Calculated properties

| Formula | Space group | Theory | V/N [Å³ per atom] |
|---|---|---|---|
| KNbS3 | R3m | DFT-PBE | 24.2 |